Calculated properties

We ran optB86b-vdW on r2SCAN geometries on Os dissolved in W2C (tungsten carbide) (P-31m) (rich limits from the elemental reference phases or the onset of spontaneous vacancy formation, neglecting secondary compound phases) (remark: not checked against measurements) and found that its W-rich equilibrium activation enthalpy of interstitial diffusion, with its most stable site as the zero of energy is 5.24 eV and its C-rich equilibrium activation enthalpy of interstitial diffusion, with its most stable site as the zero of energy is 5.32 eV.
We ran HISS on O-deficient site (V_O) with added H close to the a-Hf0.5Zr0.5O2/a-SiO2 interface (in the amorphous Hf0.5Zr0.5O2, 0.3 Å away from interface 1) (remark: one site in one model; shallow levels aren't counted; the passivant doesn't stay bonded at the defect; includes a wider rearrangement of the stack; its depth differs with its charge) and found that its stable charge state q at E_F = E_V (amorphous Hf0.5Zr0.5O2) is 3 e and its stable charge state with the Fermi level at the conduction band minimum of a-Hf0.5Zr0.5O2 is -1 e.
When a single Hf adatom at a B step (with a triangular microfacet) of Ir(111) is calculated with transition-state theory on RPBE with r2SCAN+rVV10's prefactor (remark: the same calculation in r2SCAN+rVV10 missed its lab check on barriers), the rate constant k(25 °C) per path for terrace hops is 380000 s⁻¹, the rate constant k(100 °C) per path for terrace hops is 8.6e+06 s⁻¹, the rate constant k(250 °C) per path for terrace hops is 3e+08 s⁻¹ and the rate constant k(400 °C) per path for terrace hops is 2.1e+09 s⁻¹.
When the vacancy-gallium pair (V_O–Ga_Ti) in rutile (TiO2) (charge state +1) is calculated with r²SCAN, the q_Bader(O) for one atom 5.1 Å from the defect center is -1.17 e and the q_Bader(O) for one atom 6.2 Å from the defect center is -1.16 e.
When an O atom (bonded to 1 In, 2 Ga and 1 Zn at 1.88 to 2.30 Å) in a-InGaZnO (In:Ga:Zn = 1:2:1) (pristine, quenched model 6) is calculated with LAK on r2SCAN geometries (remark: such values missed their lab check; a learned potential made the glass), the nuclear quadrupole coupling constant C_Q of ¹⁷O is -3.12 MHz.
We ran r2SCAN+rVV10 on initially unpassivated GaN(10-10) with chlorine adsorbed to an areal density of 12.2 atoms/nm² (A = 0.99 nm² per surface cell) (remark: a rebuilt layer, which a real surface needn't reach) and found that its mean Bader charge before the modification, lifted surface Ga bonded to 2 Cl of the added atoms is 1.62 e, its ⟨q_Bader⟩ after modification, lifted surface Ga bonded to 2 added Cl is 1.67 e, its average length of the intact Ga–N back bonds before surface modification (lifted surface Ga bonded to 2 added Cl) is 1.883 Å and its mean interatomic distance r(Ga–N) in the modified structure for intact back bonds of outward-displaced surface Ga coordinated by 2 added Cl is 1.943 Å.
We ran r2SCAN on PBEsol geometries on the amorphous phase of Ta48N12O40 (melt-and-quench method) (remark: not fully relaxed; a learned potential made the glass) and found that its approximate Ta contribution to the projected density of states at the Fermi level is 91 %, its approximate N contribution to the projected density of states at the Fermi level is 3 % and its approximate O contribution to the projected density of states at the Fermi level is 7 %.
When N_i migration in Mo2C (molybdenum carbide) (Pbcn) (ground state N_C with the C atom pushed out, slow axis [100]) is calculated with PBEsol + harmonic transition-state theory on rescaled r2SCAN geometries and vibrations (remark: not checked against measurements; the lowest interstitial has a host atom off its site, which may take a high barrier to reach; in the undisturbed crystal it would dissolve less, bind to vacancies more strongly and perhaps move faster; one saddle of the network is mostly a move of host atoms, with an assumed prefactor; most of the impurity would be trapped at vacancies, so a measured diffusivity would be lower; reaching this path from the most stable site may cost more), the log₁₀[D(100 °C)/(m² s⁻¹)] is -45.1, the log₁₀[D(400 °C)/(m² s⁻¹)] is -28.1, the log₁₀[D(800 °C)/(m² s⁻¹)] is -20.2, the activation energy for diffusion from the Arrhenius slope at 400 °C is 2.82 eV and the log10 of the diffusion pre-exponential factor D_0 (m²/s) at 400 °C is -7.0.
We ran r²SCAN on an H atom (of a hydroxyl; nearest O at 1.019 and 1.57 Å; its O has Ga at 1.96 Å (which has 5 O), Ga at 1.98 Å (3 O), In at 2.42 Å (5 O)) at interstitial H (charge -1; as a hydroxyl; nearest metals Ga at 2.3 Å, In at 2.5 Å, Ga at 2.5 Å, In at 2.6 Å and In at 2.9 Å) in a-InGaZnO (In:Ga:Zn = 3:2:1) (remark: such values missed their lab check, which had only other elements; a learned potential made the glass; metals trap two of the electrons, and in HSE06 such forms are almost never as stable as charge +1; includes a lasting rearrangement of the glass) and found that its quadrupolar coupling C_Q(²H) is 0.147 MHz and its EFG asymmetry parameter η is 0.10.
When fluorine interstitial defect in amorphous In-Ga-Zn oxide of metal composition In:Ga:Zn = 2:2:1 (site where it relaxes to a fluoride ion in the -1 charge state, d(F–In) = 2.19, 2.23, 2.46 Å, E_F = E_C, μ_F = ½E(F2)) is calculated with HISS (remark: a learned potential made the glass; not checked against measurements; one site in one model), the formation energy in charge state -1 is -3.95 eV.
When an In atom (bonded to 6 O at 2.08 to 2.50 Å) in a-InGaZnO (In:Ga:Zn = 3:1:1) (pristine, quenched model 6) is calculated with r2SCAN with semicore states (remark: such values missed their lab check, which had only other elements; a learned potential made the glass), the ¹¹⁵In quadrupole coupling C_Q (eQV_zz/h) is -190 MHz.
When HfO2 in the polar orthorhombic Pca2_1 structure with Al replacing 3.12% and Y replacing 3.12% of the cations, charge-balanced by vacancies on 1.56% of the O sites (cell and ions relaxed to zero stress, single Hf30AlYO63 SQS cell) is calculated with HSE06 (remark: not checked against measurements), the mean high-frequency relative permittivity is 4.32.
When the reaction Ge-Se + HF → Ge-F + H-Se of one molecule with one Ge-Se bond in amorphous GeSe2 (at one 2.37 Å bond picked as typical, with the attacked Ge bonded to 4 Se, and the leaving Se to 2 Ge at an angle of 98° to the bond) is calculated with r2SCAN+rVV10 (remark: barely checked against measurements; a learned potential made the glass; probably about 0.2 eV too low, to judge by coupled cluster on molecules; the highest of 2 saddles), the relative TS energy ΔE_TS (w.r.t. the gas-phase reactant and guest-free glass) is 0.96 eV and the barrier height from the molecule's lowest-energy configuration adjacent to the bond is 1.40 eV.
We ran r2SCAN + T-matrix and Boltzmann transport on a substitutional tellurium dopant in Ge (q = +1, 1 unpaired spin, defect density 1e20 cm⁻³, RTA at 300 K without phonon-carrier scattering) (remark: this method missed its lab check on dopants that give free carriers; leaves out scattering by the defect's spin or reorientation; sensitive to a small gap between the defect's levels) and found that its 50% accumulation frequency of the lattice thermal conductivity is 1.1 THz and its MFP below which phonons contribute 50% of the lattice thermal conductivity is 680 nm.
When a C atom (in C8H24N4Ta; bonded to 3 H and N; one of 8 alike) of the adsorbed product of the step O-H* + Ta(NMe2)5 → O-Ta(NMe2)4* + HNMe2 on OH-terminated m-HfO2(-111) (terminal OH: 2.3 nm⁻², bridging OH: 2.3 nm⁻²) (θ = 0.76 nm⁻²) is calculated with r2SCAN ΔSCF on r2SCAN+rVV10 geometries (remark: not checked against measurements; the product may have lower forms), the shift of the C 1s binding energy relative to C bonded to 3 H and N in gaseous Ta(NMe2)5 is 0.05 eV, the initial-state part of the C 1s shift (relative to C bonded to 3 H and N in gaseous Ta(NMe2)5) is 0.84 eV and the final-state (screening) part of the C 1s shift (relative to C bonded to 3 H and N in gaseous Ta(NMe2)5) is -0.79 eV.
When Mg_3 on bare CoSi2(111) terminated by a Si-Co-Si trilayer (lowest in energy among the flat-lying isomers) is calculated with r2SCAN+rVV10, the smallest Mg-Mg separation within the cluster is 3.83 Å, the nearest-neighbor distance to a surface Si atom is 2.58 Å, the cluster charge by Bader (QTAIM) partitioning is 4.48 e, the μ_spin(cluster), Hirshfeld is 0.0 μB and the cluster/support interaction energy with the isolated cluster kept at its adsorbed geometry (positive for attraction) is 8.51 eV.